rev-vdW-DF2 gives orthorhombic PtK2Te2 [Immm] a net moment of 0.00 μB/atom. GGA-PBE gives trigonal Bi2Mg2Sr [P-3m1] a net moment of 0.00 μB/atom. r²SCAN predicts that monoclinic TlSbSe2 [P21/m] has a net moment of 0.00 μB/atom. r2SCAN+rVV10 gives monoclinic CdPbTl2Se4 [C2] a net moment of 0.00 μB/atom. r²SCAN gives trigonal Ti5Na4O12 a net moment of 0.00 μB/atom. r²SCAN gives ScFe3N [P4/mmm] (remark: the magnetic order is undecided) a net moment of 1.60 μB/atom. r²SCAN gives cubic Ni2Ta4C [Fd-3m] a net moment of 0.00 μB/atom. r2SCAN+rVV10 predicts that monoclinic W3TeSe2S3 [P21] has a net moment of 0.00 μB/atom. r²SCAN predicts that rhombohedral PaTlF6 [R-3] has a net moment of 0.00 μB/atom. r²SCAN predicts that hexagonal Ga6Fe6Sc [P6/mmm] (remark: the magnetic order is undecided) has a net moment of 0.00 μB/atom. r²SCAN predicts that K2Ca2CuO2(CO3)2 [Ccce] has a net moment of 0.00 μB/atom. GGA-PBE predicts that tetragonal ZrY2As2 [P4/mbm] has a net moment of 0.00 μB/atom.